[r²SCAN] O vacancy with added F near the interface of SiO2 on the polar faces of 4H-SiC (model 3), 0.8 Å into the amorphous SiO2 from interface 1, the Si face (0001) of 4H-SiC against SiO2 (remark: one site in one model; its depth differs with its charge; not checked against measurements): binding energy (positive if bound) relative to interstitial F 3.1 Å into the amorphous SiO2 (Fermi level at the VBM of 4H-SiC) = 3.51 eV